DFT results

the Y-Mg-Cu compound YMg3Cu3 (P63/m) was studied in r2SCAN, where its per-atom electron population of the occupied Y(4d) states equals 2.6, its yttrium 4d band centre (filled states only, Fermi level at zero) equals -2.34 eV, its per-atom electron population of the occupied Cu(3d) states equals 9.8 and its copper 3d band centre (filled states only, Fermi level at zero) equals -3.25 eV. Y8GeSi3Se4 (R-3m) was studied in r2SCAN, where its per-atom electron population of the occupied Y(4d) states equals 2.0, its yttrium 4d band centre (filled states only, Fermi level at zero) equals -2.51 eV, its per-atom electron population of the occupied Ge(4s) states equals 1.4, its germanium 4s band centre (filled states only, Fermi level at zero) equals -7.82 eV, its per-atom electron population of the occupied Ge(4p) states equals 3.3 and its germanium 4p band centre (filled states only, Fermi level at zero) equals -1.31 eV. Within r2SCAN, the Mg-In-Bi compound Mg2In9Bi (P4/mmm) is found to have a per-atom electron population of the occupied Bi(6p) states of 3.0 and a bismuth 6p band centre (filled states only, Fermi level at zero) of -2.96 eV. the indium aluminum selenide InAlSe2 (Cm) was studied in r²SCAN+rVV10, where its per-atom electron population of the occupied In(5s) states equals 1.7, its centre of gravity of the occupied In 5s states with respect to the top of the valence band equals -3.14 eV, its per-atom electron population of the occupied In(5p) states equals 1.1, its per-atom electron population of the occupied Al(3p) states equals 1.7, its per-atom electron population of the occupied Se(4p) states equals 4.6 and its centre of gravity of the occupied Se 4p states with respect to the top of the valence band equals -2.90 eV. Within r2SCAN, the strontium iron ruthenium arsenide SrFeRuAs2 (I-4m2) is found to have a per-atom electron population of the occupied Fe(3d) states of 6.7, an iron 3d band centre (filled states only, Fermi level at zero) of -2.95 eV, a per-atom electron population of the occupied Ru(4d) states of 7.5, a ruthenium 4d band centre (filled states only, Fermi level at zero) of -2.69 eV, a per-atom electron population of the occupied As(4s) states of 1.7 and an arsenic 4s band centre (filled states only, Fermi level at zero) of -11.86 eV. LiThNS (P4/nmm) was studied in r2SCAN, where its per-atom electron population of the occupied Th(6d) states equals 1.9, its centre of gravity of the occupied Th 6d states with respect to the top of the valence band equals -2.92 eV, its per-atom electron population of the occupied Th(5f) states equals 0.7, its centre of gravity of the occupied Th 5f states with respect to the top of the valence band equals -1.33 eV, its per-atom electron population of the occupied N(2p) states equals 3.8 and its centre of gravity of the occupied N 2p states with respect to the top of the valence band equals -1.62 eV. Within r2SCAN, the Sc-Zr-Zn compound ScZrZn4 (F-43m) is found to have a per-atom electron population of the occupied Sc(3d) states of 2.2, a scandium 3d band centre (filled states only, Fermi level at zero) of -1.16 eV, a per-atom electron population of the occupied Zr(4d) states of 3.6, a zirconium 4d band centre (filled states only, Fermi level at zero) of -1.42 eV, a per-atom electron population of the occupied Zn(3d) states of 9.9 and a zinc 3d band centre (filled states only, Fermi level at zero) of -7.30 eV. CaMoF5 (P21/c) was studied in r²SCAN+U, where its per-atom electron population of the occupied Mo(4d) states equals 3.8, its centre of gravity of the occupied Mo 4d states with respect to the top of the valence band equals -2.59 eV, its per-atom electron population of the occupied F(2p) states equals 5.7 and its centre of gravity of the occupied F 2p states with respect to the top of the valence band equals -4.44 eV. Within r2SCAN, BaSrBiInO6 (F-43m) is found to have a per-atom electron population of the occupied In(5s) states of 0.5, a centre of gravity of the occupied In 5s states with respect to the top of the valence band of -5.63 eV, a per-atom electron population of the occupied In(5p) states of 0.7, a centre of gravity of the occupied In 5p states with respect to the top of the valence band of -3.12 eV, a per-atom electron population of the occupied O(2p) states of 5.1 and a centre of gravity of the occupied O 2p states with respect to the top of the valence band of -1.55 eV. the lanthanum aluminum selenide La5AlSe4 (I4/m) was studied in r²SCAN+rVV10, where its per-atom electron population of the occupied La(5d) states equals 2.1, its lanthanum 5d band centre (filled states only, Fermi level at zero) equals -2.76 eV, its per-atom electron population of the occupied La(4f) states equals 0.2, its lanthanum 4f band centre (filled states only, Fermi level at zero) equals -2.21 eV, its per-atom electron population of the occupied Al(3p) states equals 2.2 and its aluminum 3p band centre (filled states only, Fermi level at zero) equals -0.87 eV. the Ca-Ag compound Ca4Ag (I-42d) was studied in r2SCAN, where its per-atom electron population of the occupied Ag(4d) states equals 9.9 and its silver 4d band centre (filled states only, Fermi level at zero) equals -5.28 eV. Within r2SCAN, La2Cr2C2N (C2/m) is found to have a per-atom electron population of the occupied C(2p) states of 3.2, a carbon 2p band centre (filled states only, Fermi level at zero) of -3.28 eV, a per-atom electron population of the occupied N(2p) states of 3.9 and a nitrogen 2p band centre (filled states only, Fermi level at zero) of -4.70 eV. Within r2SCAN, HfPd6Bi (P4/mmm) is found to have a per-atom electron population of the occupied Hf(5d) states of 2.7, a hafnium 5d band centre (filled states only, Fermi level at zero) of -3.64 eV, a per-atom electron population of the occupied Pd(4d) states of 9.3, a palladium 4d band centre (filled states only, Fermi level at zero) of -3.30 eV, a per-atom electron population of the occupied Bi(6s) states of 1.7 and a bismuth 6s band centre (filled states only, Fermi level at zero) of -11.58 eV. Within r2SCAN, CsPtUO6 (Imma) is found to have a per-atom electron population of the occupied U(5f) states of 2.5, a uranium 5f band centre (filled states only, Fermi level at zero) of -2.18 eV, a per-atom electron population of the occupied O(2p) states of 4.6 and an oxygen 2p band centre (filled states only, Fermi level at zero) of -2.71 eV. the copper chromium vanadium oxide CuCrV4O12 (C2) was studied in r²SCAN+U, where its per-atom electron population of the occupied Cu(3d) states equals 9.5, its centre of gravity of the occupied Cu 3d states with respect to the top of the valence band equals -1.02 eV, its per-atom electron population of the occupied Cr(3d) states equals 4.0, its centre of gravity of the occupied Cr 3d states with respect to the top of the valence band equals -3.78 eV, its per-atom electron population of the occupied V(3d) states equals 2.9 and its centre of gravity of the occupied V 3d states with respect to the top of the valence band equals -5.50 eV. Within r2SCAN, the nickel bismuth sulfide Ni2BiS (I-42d) is found to have a per-atom electron population of the occupied Ni(3d) states of 8.9, a nickel 3d band centre (filled states only, Fermi level at zero) of -2.11 eV, a per-atom electron population of the occupied Bi(6s) states of 1.9, a bismuth 6s band centre (filled states only, Fermi level at zero) of -11.22 eV, a per-atom electron population of the occupied Bi(6p) states of 3.2 and a bismuth 6p band centre (filled states only, Fermi level at zero) of -3.06 eV.